a mean-field microkinetic model on rev-vdW-DF2 (worse than guessing on published processes) run on thermal-mode ALD Mo on Mo(110) (precursor: MoO2I2, co-reactant: (CH3)3CNH2), doses: 10 Pa for 2 s then 100 Pa for 10 s, with 5 s purges (remark: this model missed its lab check; saturation is unsure, as dense layers rebuild the surface; no growth of Mo, with solid MoO2 favoured; that may be false, as this functional puts deposition too far uphill) finished: net Mo gain per ALD cycle at a substrate temperature of 400 °C = 0.00 atoms/nm²